r²SCAN predicts that YFe2B2C (I4/mmm) has a n(Y 4d) per atom summed over filled states of 1.9, a centre of gravity of the occupied Y 4d states with respect to the Fermi energy of -3.50 eV, a n(Fe 3d) per atom summed over filled states of 6.7, a centre of gravity of the occupied Fe 3d states with respect to the Fermi energy of -2.34 eV, a n(B 2p) per atom summed over filled states of 2.6 and a centre of gravity of the occupied B 2p states with respect to the Fermi energy of -4.08 eV. r²SCAN predicts that Y3Mg3Au2Al (P-62m) has an interband imaginary permittivity ε″ at 0.5 eV of 56, an interband imaginary permittivity ε″ at 0.75 eV of 42, an interband imaginary permittivity ε″ at 1 eV of 30, an interband imaginary permittivity ε″ at 1.25 eV of 30, an interband imaginary permittivity ε″ at 1.5 eV of 29 and an interband imaginary permittivity ε″ at 2 eV of 18. r²SCAN predicts that IrNi$_{8}$S$_{8}$ (Fm$\bar{3}$m) has a density of states at the Fermi level with spin-orbit coupling of 0.68 per eV per atom and an E$_{coh}$ with spin-orbit coupling of 4.37 eV per atom. r²SCAN gives GaWNb$_{6}$ (Pm$\bar{3}$) a n(Ga 4p) per atom summed over filled states of 2.4 and a centre of gravity of the occupied Ga 4p states with respect to the Fermi energy of -2.54 eV.